{"formula": "VSe", "sg": "P63/mmc, No. 194", "case": "double counting: following, bands: r2scan, kelvin: 600", "xc": "r2SCAN+DMFT at 600 K, paramagnetic", "paramagnet's largest lasting local moment along one axis by DMFT [μB]": 2.89, "largest instantaneous local moment along one axis by DMFT [μB]": 3.02}
{"formula": "CuSiO3", "sg": "Pmma, No. 51", "case": "u: 9.4, double counting: following, bands: r2scan, kelvin: 600", "xc": "r2SCAN+DMFT at 600 K with U = 9.4 eV, paramagnetic", "paramagnet's largest lasting local moment along one axis by DMFT [μB]": 0.86, "largest instantaneous local moment along one axis by DMFT [μB]": 0.94}